ωB97X-D3(BJ) gives the TS of the protolysis GeH4(g) + (CH3)2NNH2(g) → GeH3NHN(CH3)2(g) + H2(g) (on the singlet potential energy surface) a r_Ge–H (breaking bond) of 2.05 Å, a Mayer bond order of the breaking Ge–H bond of 0.45, a r_H–N (breaking bond) of 1.18 Å, a Mayer bond order of the breaking H–N bond of 0.52, a Ge···N separation in the nascent bond of 2.01 Å and a Mayer bond order (MBO) of the Ge–N bond being formed of 0.60.